gas-phase ion-pair formation e⁻ + GaPhCl2 → GaCl2⁻ + Ph⁺ + e⁻ by ωB97M-V//ωB97X-D3(BJ) (remark: not checked against measurements) -> E_th (thermochemical, 0 K) 8.64 eV
the gas-phase ion-pair formation e⁻ + GaEtCl2 → GaEtCl⁺ + Cl⁻ + e⁻ by CCSD(T)//ωB97X-D3(BJ) (remark: not checked against measurements) -> E_th (thermochemical, 0 K) 7.75 eV